Simulation summary

O interstitial in amorphous InGaZnO4, at a site where it rests at charge 0 as a peroxide ion, with O bonded to Ga at 2.00 Å, Zn at 2.28 Å, and O bonded to Ga at 1.93 Å, Zn at 2.14 Å, In at 2.43 Å / HSE06 hybrid DFT (remark: a learned potential made the glass; not checked against measurements, and a related check on crystals missed; a single hole may be bound too weakly; one site in one model) / transition level ε(0/1-) measured down from the CBM: 0.80 eV / transition level ε(1-/2-) measured down from the CBM: 1.23 eV / transition level ε(0/1-) measured from the VBM: 1.56 eV / transition level ε(1-/2-) measured from the VBM: 1.13 eV
O_i in a-In-Ga-Zn-O (In:Ga:Zn = 2:1:2), site whose relaxed q = 0 state is a peroxy group, bonds in Å: first O to Ga 1.88 and In 2.24, second O to In 2.19 and 2.24 / HSE06 hybrid DFT (remark: a learned potential made the glass; not checked against measurements, and a related check on crystals missed; the RPA puts such levels lower in energy; one site in one model; includes a lasting rearrangement of the glass) / transition level ε(0/2-) measured down from the CBM: 0.81 eV